First-principles data

formula & space group & case & method & remark & result \\
\hline
MnP-type NiSi & Pnma & (100) surface, 10.2 Å film & GGA-PBEsol & - & DOS within ~0.2 eV of E$_{F}$ 0.413 states/eV per atom \\
IrPtPd2Si4 & Pm & neutral O interstitial, 32-atom cell & GGA-PBEsol & - & DOS within ~0.4 eV of E$_{F}$ 0.205 states/eV per atom \\
Se4 Ti1 W1 & Pmma & - & PET-MAD-S 1.6 (machine-learned potential) & doubtful: it includes the strain energy of another functional's geometry & E$_{f}$ -0.85 eV atom⁻¹ \\
Cd4HgTe5 & R3m & - & PW91 & - & directional harmonic mean hole mass ⟨1/m$_{h}$*⟩⁻¹ 0.106 m_e \\
Hf1 O8 Ti1 Zr2 & P-1 & - & GGA-PBEsol & - & avg. distance from Zr to its 6 NNs 2.092 angstrom \\
(001)-oriented Ge1 N2 O1 Si1 surface & P2$_{1}$ & 9.6 Å slab & GGA-PBE & - & electron affinity χ 3.76 eV \\
(11-20)-oriented C1 Hf1 O1 Zr1 surface & R3m & 4.9 Å slab & MACE-MPA-0 (machine-learned potential) & - & surface energy per unit area 2.27 J/m2 \\
MgPbO2 & P4mm & - & PBE+D3(BJ) & - & volume per atom 16.8 A^3/atom \\